Calculated properties

When the reaction Ru(CH2CHCHCH2)(PhEt)* → Ru(CH2CHCHCH2)* + PhEt* on Ru(0001) precovered with 10.1 H per nm² (1.59 nm² cell, PhEt: ethylbenzene) is calculated with optB88-vdW//rev-vdW-DF2 (remark: the same calculation in rev-vdW-DF2 missed its lab check on clean surfaces' barriers; the search may have missed a lower arrangement of the layer; the clean surface was searched harder than the layer), the transition-state destabilisation relative to the clean surface, both energies referenced to the gas (positive = less stable) is 0.53 eV.

We ran r²SCAN+rVV10//rev-vdW-DF2 on HCOOH(a) → HCOO(a) + H(a) on Rh(211) precovered with 1.7 hexafluoroacetylacetonato ligands/nm² (1.78 nm² cell, hfac: hexafluoroacetylacetonate) (remark: the same calculation in rev-vdW-DF2 missed its lab check on clean surfaces' barriers; the layer has a lower arrangement that the search missed; the search may have missed a lower arrangement of the layer; the slab's lower magnetic state isn't used; the clean surface's cell may differ in width) and found that its transition-state destabilisation relative to the clean surface, both energies referenced to the gas (positive = less stable) is 0.03 eV.